Simulation summary

Task: estimate the PET-OMat-S (machine-learned potential) result for tetragonal NbMo<sub>8</sub> intermetallic in I4/mmm, No. 139.
Answer: bulk modulus 239 GPa

Task: estimate the DFT (PBEsol) result for monoclinic ordered CdSn<sub>0.5</sub>Ge<sub>0.5</sub>PBi in C2, No. 5.
Answer: bulk modulus 48 GPa

Task: estimate the WC result for orthorhombic GeN in Pnnm, No. 58.
Answer: bulk modulus 69 GPa

Task: estimate the PET-OMat-S (machine-learned potential) result for trigonal ordered Cs<sub>0.5</sub>K<sub>0.5</sub>ZnAs in P-3m1, No. 164.
Answer: bulk modulus 27 GPa

Task: estimate the HSE06 hybrid DFT result for tetragonal ordered Nb<sub>2.5</sub>Ta<sub>0.5</sub>W<sub>2</sub> in P4/mmm, No. 123.
Answer: bulk modulus 234 GPa

Q: What does r2SCAN meta-GGA give for rhombohedral CdSiBr<sub>6</sub> in R-3, No. 148?
A: The bulk modulus is 28 GPa.

Q: What does PET-OMat-S (machine-learned potential) give for Ti3Au2In in P4/mmm?
A: The bulk modulus is 115 GPa.

Q: What does DFT (PBEsol) give for cubic LiZrRhSn intermetallic in F-43m, No. 216?
A: The bulk modulus is 137 GPa.

Task: estimate the DFT (PBEsol) result for Li2CaMgBr6 in R3.
Answer: bulk modulus 28 GPa

Task: estimate the r2SCAN meta-GGA result for orthorhombic TaCoIrAl<sub>5</sub> intermetallic in Pmm2, No. 25.
Answer: bulk modulus 164 GPa

Q: What does DFT (PBEsol) give for cubic ordered Cs<sub>0.75</sub>Rb<sub>0.25</sub>I in Im-3m, No. 229?
A: The bulk modulus is 13 GPa.

Q: What does SevenNet-0 (machine-learned potential) give for rhombohedral copper lithium indium fluoride (CuLi<sub>2</sub>InF<sub>6</sub>) in R3, No. 146?
A: The bulk modulus is 47 GPa.